[PBEsol (partly with r2SCAN force constants) + T-matrix and Boltzmann transport] beta-gallium oxide, N substituting for O, N off-center from the threefold O site adjoining two tetrahedrally coordinated Ga, charge state +1, at 1×10²⁰ defects cm⁻³, excluding scattering by free carriers (remark: the same calculation in r2SCAN missed its lab check on dopants that give free carriers; the defect's scattering is probably a little low): mean phonon-defect scattering rate (1.5 THz) = 1.0 ns⁻¹, mean phonon-defect scattering rate (2 THz) = 5.4 ns⁻¹, mean phonon-defect scattering rate (3 THz) = 23 ns⁻¹, mean phonon-defect scattering rate (4 THz) = 68 ns⁻¹, mean phonon-defect scattering rate (6 THz) = 87 ns⁻¹
[r2SCAN+rVV10] hydroxylated m-ZrO2(-111) slab with 4.5 bridge-bonded OH per nm² of surface, surface Zr atom (bonded to 7 O; 1.2 Å below the surface's top heavy atom; one of 3 alike): shortest bond length Zr-O = 2.07 Å, longest bond length Zr-O = 2.36 Å
[ωB97M-V/C-PCM//B3LYP-D4] OH⁻-induced splitting of Al(OH)F(H2O)-OAl(OH)2(H2O) (Al2O3 model cluster) at its Al–O bond under aqueous conditions, hydrolysis in 1 M etchant with 3 extra explicit solvent waters (remark: this method missed its lab check; includes the metal's uptake of water; the metal may hold too few waters; forms with a further bridge, which can be much lower, were left out): Gibbs energy of the reactant complex relative to the separated reactants (25 °C) = -88.8 kJ/mol, Gibbs energy of the transition state relative to the separated reactants (Al-O breaks, 25 °C) = -59.7 kJ/mol, Gibbs energy of the product complex relative to the separated reactants (25 °C) = -74.0 kJ/mol
[DD-r2SCAN + one-dimensional multiphonon theory with HSE06 coupling] beta-silicon nitride, Re substituting for Si, total magnetic moment 0 μB for q = -1 and 1 μB for q = -2, metastable configuration at q = -1 (remark: one charge is never the lowest (negative U); other routes probably dominate; such values missed their lab check badly, and real capture can be far faster): direct multiphonon capture cross-section at 300 K (hole capture at charge -2) = 6.1e-23 cm²
[r2SCAN-D4//ωB97X-D3(BJ)] the gas-phase dissociative electron attachment e⁻ + Ir(hfac)(cod) → Ir(hfac)⁻ + cod, cod: 1,5-cyclooctadiene, hfac: hexafluoroacetylacetonato (remark: not checked against measurements): thermochemical threshold energy at 0 K = 3.41 eV
[r2SCAN] amorphous In-Ga-Zn oxide (In:Ga:Zn = 2:1:3), O atom (neighbours Ga at 1.81 Å (which has 4 O), Zn at 2.03 Å (4 O), In at 2.13 Å (4 O), Zn at 2.37 Å (4 O); 3.45 Å from the defect) at an O vacancy (charge +1; the missing O was bonded to 2 In and 1 Zn; nearest metals In at 2.1 Å, In at 2.3 Å, Zn at 2.3 Å, In at 3.0 Å and In at 3.2 Å) (remark: not checked against measurements; a learned potential made the glass; this form is never the stable one in HSE06): isotropic ¹⁷O hyperfine coupling = -47.2 MHz, principal ¹⁷O hyperfine value (smallest in size) = -38.1 MHz, principal ¹⁷O hyperfine value (middle in size) = -38.1 MHz, principal ¹⁷O hyperfine value (largest in size) = -65.6 MHz
[LDA on rescaled PBEsol geometries] (553) cobalt disilicide surface, fluorite structure, unreconstructed, stoichiometric, vicinal to (111), terraces terminated by a complete Si-Co-Si trilayer, most stable edge termination in PBEsol at mid-range chemical potentials, lowest-coordinated atom 6-fold Co (remark: not checked against measurements): work function = 5.19 eV
[RPBE on rescaled r2SCAN cells] amorphous W64B20N16, without spin (remark: not checked against measurements; a learned potential made the glass): density = 15.64 g/cm³
[LAK on r2SCAN geometries] amorphous form of InGaZnO4, O atom (bonded to 1 In, 1 Ga and 1 Zn at 1.83 to 2.14 Å), non-defective cell, melt-quench realization 8 (remark: such values missed their lab check; a learned potential made the glass): quadrupole coupling C_Q of ¹⁷O = 4.40 MHz
[PBEsol] hexagonal HfPRu (remark: not checked against measurements; the lattice has imaginary phonons at 295 K in one or more functionals): Fermi surface area summed over both spins = 19.7 Å⁻², mean Fermi velocity = 2.94 ×10⁵ m/s, density of states at the Fermi level = 0.750 states/(eV atom)
[PBEsol] the Al adatom on Al-terminated C2/m CuAl(11-1), top atoms shifted to the lowest form found in the cut's own cell, cell with β = 125° (remark: the same calculation in r2SCAN missed its lab check on pure metals' adatoms; another, rearranged cut of this plane is lower; this form of the face wouldn't be stable in equilibrium): migration barrier (along [1-10]) = 0.75 eV
[r2SCAN] ordered Hf0.5Zr0.5O2 [Pc], Rh substituting for Hf, ordered alloy, lowest-energy configuration for each charge state (remark: not checked against measurements): lowest principal value of the elastic dipole (positive if it expands the crystal) (charge -1, Fermi level at the valence band top) = -1.4 eV, middle principal value of the elastic dipole (positive if it expands the crystal) (charge -1, Fermi level at the valence band top) = 0.4 eV, highest principal value of the elastic dipole (positive if it expands the crystal) (charge -1, Fermi level at the valence band top) = 6.6 eV
[HSE06 on r2SCAN geometries] amorphous ternary oxide containing indium and zinc in a mole ratio of 1 to 1, Zn atom (bonded to 4 O; 3.41 Å from the defect) at an O vacancy holding one H (charge +1; as H on metal; the missing O was bonded to 2 In and 1 Zn; nearest metals Zn at 1.9 Å, In at 1.9 Å, In at 2.1 Å, Zn at 3.4 Å and Zn at 3.5 Å) (remark: such values missed their lab check; a learned potential made the glass): quadrupole coupling C_Q of ⁶⁷Zn = 20.4 MHz
[r2SCAN ΔSCF] 4H-silicon carbide, vacancy on the C sublattice next to B substituting for Si, 4H polytype, charge +1, on the C site with 4 Si at 1.88 to 1.90 Å and the Si site with 4 C at 1.89 to 1.90 Å, atom: B with 3 C at 1.64 Å, part of the defect (remark: such values missed their lab check, which had only other elements): core-level B 1s binding-energy shift (relative to B on Si's site at charge -1) = 1.25 eV, initial-state part of the B 1s shift (relative to B on Si's site at charge -1) = 1.21 eV, final-state (screening) part of the B 1s shift (relative to B on Si's site at charge -1) = 0.04 eV
[r2SCAN on r2SCAN+rVV10 geometries] amorphous SiO2 (OH/Si = 1/6, modeled as Si36O75H6), reaction Si-OH + H2 → Si-H + H2O of one molecule with one Si-OH bond, scission of one typical 1.62 Å bond, first shell of attacked Si: 4 O, of departing O: 1 H + 1 Si, O-centered angle involving this bond 116° (remark: barely checked against measurements; the glass is a bond-switching model; probably about 0.2 eV too low, to judge by coupled cluster on molecules): transition-state energy (relative to the free gas and the empty glass) = 2.36 eV, activation barrier (from the molecule's lowest state beside the bond) = 2.14 eV
[HISS] vacant O site near the boundary between non-crystalline HfO2 and non-crystalline Al2O3, within a-Al2O3, 3.1 Å beyond interface 2, first shell of 3 Al (remark: one site in one model; the defect moves or rebonds away from this site; not converged with the cell's size; a lower structure may be missing; the same calculation in HSE06 missed its lab check): transition level above valence band of amorphous HfO2 (+2/0) = 4.60 eV